Calculated properties

formula & symmetry & system & theory & result \\
\hline
tetragonal BaEu$_{3}$Ti$_{4}$O$_{10}$ & I4/mmm & - & MACE-MPA-0 (machine-learned potential) & transverse elastic wave velocity in the polycrystal 3.186 km s⁻¹; Debye temperature from elastic constants 440.1 K \\
orthorhombic LiScRu$_{2}$O$_{6}$ & Pmc2$_{1}$ & - & N12 & density of electronic states g(E) within roughly 0.4 eV on either side of the Fermi level 0.699 states/eV per atom \\
triclinic Na$_{3}$LiWO$_{5}$ & P$\bar{1}$ & point defect W$_{\mathrm{Na}}^{×}$ (site 2 of 3), 40-atom simulation cell & GGA-PBEsol & net μ$_{spin}$ per cell 0.999 μB \\
CuAu-ordered CuInS$_{2}$ & - & point defect Ru$_{\mathrm{In}}$, 1 in every 8 substituted & r2SCAN meta-GGA & substitution energy 2.26 eV \\